DFT results

orthorhombic BaCaSr₂Zr₄O₁₂ (Imm2); rigid-ion Morse (force field) (remark: doubtful: the cell and its end members may not have kept one structure); enthalpy of mixing ΔH_mix from the Amm2 end members BaSrZr₂O₆ and CaSrZr₂O₆ 1.845 meV atom⁻¹